## Ni2Al3 (P-3m1), P migration by the interstitial mechanism, at rest P takes a site of Al and pushes that atom out, in the fastest direction, within the (001) plane, under 1 bar each of PH3 and H2, as if the solution stayed dilute and no compound formed
PBEsol + harmonic transition-state theory on rescaled r2SCAN geometries and vibrations results
remark: not checked against measurements; one saddle of the network is mostly a move of host atoms, with an assumed prefactor; beyond the dilute limit, so only a formal value
common logarithm of the permeability coefficient in atoms per metre per second at 800 °C: 17.1

## nickel (Ni) (Fm-3m, No. 225), I interstitial migration, ferromagnetic, at rest I takes a site of Ni and pushes that atom out, under 1 bar each of HI and H2, as if the solution stayed dilute and no compound formed
RPBE + harmonic transition-state theory results
remark: not checked against measurements; the lowest interstitial has a host atom off its site, which may take a high barrier to reach; in the undisturbed crystal it would dissolve less, bind to vacancies more strongly and perhaps move faster; the small cell strains the interstitial, raising its energy; the small cell strains the saddle, raising its energy
common logarithm of the permeability coefficient in atoms per metre per second at 100 °C: -84.7
common logarithm of the permeability coefficient in atoms per metre per second at 400 °C: -39.2
common logarithm of the permeability coefficient in atoms per metre per second at 800 °C: -18.0

## molybdenum mononitride (MoN) (Pnma, No. 62), F interstitial migration, parallel to [010] (fastest direction), F2 pressure of 1 bar, dilute-solution approximation, ignoring compound precipitation
r2SCAN+rVV10 + harmonic transition-state theory on rescaled r2SCAN geometries and vibrations results
remark: not checked against measurements; the defect's cell may have distorted, which slightly raises its energy; the small cell strains the saddle, raising its energy
common logarithm of the permeability coefficient in atoms per metre per second at 100 °C: -25.7
common logarithm of the permeability coefficient in atoms per metre per second at 400 °C: -6.5
common logarithm of the permeability coefficient in atoms per metre per second at 800 °C: 2.4

## TiSi2 (Cmcm), Cl migration by the interstitial mechanism, on the way Cl takes a site of Si and pushes that atom out, in the fastest direction, along [001], under 1 bar each of HCl and H2, as if the solution stayed dilute and no compound formed
PBEsol + harmonic transition-state theory on rescaled r2SCAN geometries and vibrations results
remark: not checked against measurements; one hop wasn't confirmed by a DFT saddle, so a barrier may be higher; reaching this path from the most stable site may cost more
common logarithm of the permeability coefficient in atoms per metre per second at 100 °C: -84.9
common logarithm of the permeability coefficient in atoms per metre per second at 400 °C: -39.3
common logarithm of the permeability coefficient in atoms per metre per second at 800 °C: -18.1

## OsAl (Pm-3m, No. 221), Ar interstitial migration, exposed to argon at 1 bar, assuming the solute remains dilute and no compound precipitates
RPBE + harmonic transition-state theory on rescaled r2SCAN geometries and vibrations results
remark: not checked against measurements; the small cell strains the interstitial, raising its energy; the small cell strains the saddle, raising its energy
common logarithm of the permeability coefficient in atoms per metre per second at 100 °C: -159.1
common logarithm of the permeability coefficient in atoms per metre per second at 400 °C: -81.3
common logarithm of the permeability coefficient in atoms per metre per second at 800 °C: -45.2

## CoAl (Pm-3m), P migration by the interstitial mechanism, under 1 bar of P2, as if the solution stayed dilute and no compound formed
PBEsol + harmonic transition-state theory on rescaled r2SCAN geometries and vibrations results
remark: not checked against measurements; run without spin, though r2SCAN would give the crystal moments; the small cell strains the interstitial, raising its energy; the small cell strains the saddle, raising its energy
common logarithm of the permeability coefficient in atoms per metre per second at 100 °C: -44.3
common logarithm of the permeability coefficient in atoms per metre per second at 400 °C: -16.8
common logarithm of the permeability coefficient in atoms per metre per second at 800 °C: -4.0

## Ti2AlC (P63/mmc), He migration by the interstitial mechanism, in the fastest direction, within the (001) plane, under 1 bar of He, as if the solution stayed dilute and no compound formed
r2SCAN + harmonic transition-state theory results
remark: not checked against measurements
common logarithm of the permeability coefficient in atoms per metre per second at 100 °C: -23.7
common logarithm of the permeability coefficient in atoms per metre per second at 400 °C: -6.0
common logarithm of the permeability coefficient in atoms per metre per second at 800 °C: 2.3

## niobium (Nb) (Im-3m, No. 229), F interstitial migration, at 1 bar F2, assuming a dilute solution and no compound formation
r2SCAN+rVV10 + harmonic transition-state theory on rescaled r2SCAN geometries and vibrations results
remark: not checked against measurements; beyond the dilute limit, so only a formal value
common logarithm of the permeability coefficient in atoms per metre per second at 100 °C: 41.9
common logarithm of the permeability coefficient in atoms per metre per second at 400 °C: 31.3
common logarithm of the permeability coefficient in atoms per metre per second at 800 °C: 26.4

## tungsten carbide (WC) (P-6m2, No. 187), He interstitial migration, in a 1 bar helium atmosphere, along [001] where transport is fastest, solute assumed to remain dilute and form no compounds
r2SCAN+rVV10 + harmonic transition-state theory on rescaled r2SCAN geometries and vibrations results
remark: not checked against measurements
common logarithm of the permeability coefficient in atoms per metre per second at 100 °C: -73.3
common logarithm of the permeability coefficient in atoms per metre per second at 400 °C: -33.5
common logarithm of the permeability coefficient in atoms per metre per second at 800 °C: -15.0

## WN (Pm-3m), S migration by the interstitial mechanism, at rest S takes a site of N and pushes that atom out, under 1 bar of S2, as if the solution stayed dilute and no compound formed
RPBE + harmonic transition-state theory on rescaled r2SCAN geometries and vibrations results
remark: not checked against measurements; the lowest interstitial has a host atom off its site, which may take a high barrier to reach; in the undisturbed crystal it would dissolve less, bind to vacancies more strongly and perhaps move faster; one saddle of the network is mostly a move of host atoms, with an assumed prefactor; a lower path may have been missed
common logarithm of the permeability coefficient in atoms per metre per second at 100 °C: -75.2
common logarithm of the permeability coefficient in atoms per metre per second at 400 °C: -34.0
common logarithm of the permeability coefficient in atoms per metre per second at 800 °C: -14.8

## dimolybdenum carbide (Mo2C) (Pbcn, No. 60), O interstitial migration, parallel to [001] (fastest direction), O2 pressure of 1 bar, dilute-solution approximation, ignoring compound precipitation
r2SCAN + harmonic transition-state theory results
remark: not checked against measurements; the lowest interstitial has a host atom off its site, which may take a high barrier to reach; in the undisturbed crystal it would dissolve less, bind to vacancies more strongly and perhaps move faster; reaching this path from the most stable site may cost more; beyond the dilute limit, so only a formal value
common logarithm of the permeability coefficient in atoms per metre per second at 100 °C: 11.9
common logarithm of the permeability coefficient in atoms per metre per second at 400 °C: 14.2

## tungsten disilicide (WSi2) (I4/mmm, No. 139), H interstitial migration, without tunneling correction, along the fastest diffusion direction, parallel to the (001) plane, p(H2) = 1 bar, dilute-solution approximation, compound formation ignored
PBEsol + harmonic transition-state theory on rescaled r2SCAN geometries and vibrations results
remark: not checked against measurements
common logarithm of the permeability coefficient in atoms per metre per second at 100 °C: -2.9
common logarithm of the permeability coefficient in atoms per metre per second at 400 °C: 7.1
common logarithm of the permeability coefficient in atoms per metre per second at 800 °C: 11.6

## niobium disilicide (NbSi2) (P6_222, No. 180), B interstitial migration, in the (001) plane, along the fastest direction, B2H6 and H2 at 1 bar each, hypothetical dilute solid solution with no compound phases
r2SCAN+rVV10 + harmonic transition-state theory on rescaled r2SCAN geometries and vibrations results
remark: not checked against measurements; beyond the dilute limit, so only a formal value
common logarithm of the permeability coefficient in atoms per metre per second at 400 °C: 5.2
common logarithm of the permeability coefficient in atoms per metre per second at 800 °C: 13.7

## iridium oxide (IrO2) (P4_2/mnm, No. 136), P interstitial migration, ∥ [001] (fastest axis), P_PH3 = P_H2 = 1 bar, dilute behavior assumed, formation of compound phases excluded
PBEsol + harmonic transition-state theory on rescaled r2SCAN geometries and vibrations results
remark: not checked against measurements; one saddle of the network is mostly a move of host atoms, with an assumed prefactor; reaching this path from the most stable site may cost more
common logarithm of the permeability coefficient in atoms per metre per second at 100 °C: -28.4
common logarithm of the permeability coefficient in atoms per metre per second at 400 °C: -5.6
common logarithm of the permeability coefficient in atoms per metre per second at 800 °C: 5.1

## zirconium diboride (ZrB2) (P6/mmm, No. 191), Cl interstitial migration, parallel to [001] (fastest direction), Cl2 pressure of 1 bar, dilute-solution approximation, ignoring compound precipitation
r2SCAN + harmonic transition-state theory results
remark: not checked against measurements
common logarithm of the permeability coefficient in atoms per metre per second at 100 °C: -147.2
common logarithm of the permeability coefficient in atoms per metre per second at 400 °C: -73.8
common logarithm of the permeability coefficient in atoms per metre per second at 800 °C: -39.7

## zirconium disilicide (ZrSi2) (Cmcm, No. 63), B interstitial migration, in its stable configuration B displaces Si and occupies its site, along [100], where diffusion is fastest, B2H6 and H2 partial pressures of 1 bar each, dilute limit assumed, compound formation neglected
RPBE + harmonic transition-state theory on rescaled r2SCAN geometries and vibrations results
remark: not checked against measurements; one saddle of the network is mostly a move of host atoms, with an assumed prefactor; an unconverged hop may be higher
common logarithm of the permeability coefficient in atoms per metre per second at 100 °C: -16.8
common logarithm of the permeability coefficient in atoms per metre per second at 400 °C: 3.0
common logarithm of the permeability coefficient in atoms per metre per second at 800 °C: 12.6